DFT results

r2SCAN+rVV10 gives the reaction MoOF4 → MoF4* + O* at a full inhibitor layer of aniline (bound by aniline → C6H6N* + ½ H2; 2.6 per nm²) on bare Mo(110) slab (1.54 nm² of surface per supercell) (remark: not checked against measurements) a final-state energy with products adsorbed, relative to reactants at infinite separation of -1.55 eV.
optB88-vdW//r2SCAN+rVV10 gives the reaction Hf(NEtMe)4 → Hf(NEtMe)3* + NEtMe* (Hf(NEtMe)4 = tetrakis(ethylmethylamido)hafnium) at a full inhibitor layer of ethanol (bound by EtOH → C2H5O* + ½ H2; 4.7 per nm²) on bare Cu(111) slab (1.48 nm² of surface per supercell) (remark: not checked against measurements; a product has no bond to the surface, and might desorb; includes a rearrangement of the surface; the inhibitors move aside, over an unknown barrier) a final-state energy with products adsorbed, relative to reactants at infinite separation of -1.13 eV.